We ran DD-PBE0 on HSE06 geometries on a complex of an Ag-on-Zn substitution and a N-on-O substitution in wurtzite ZnO (charge 0, spin 1, about C1 symmetry, nucleus: Zn with 3 O at 1.95 Å and 1 N at 2.08 Å, 2.08 Å from the atom with the most spin) (remark: the ground state is unsure) and found that its ⁶⁷Zn electric quadrupole coupling e²qQ/h is 25.3 MHz and its net unpaired spin inside the atomic Voronoi polyhedron is 0.055 electrons.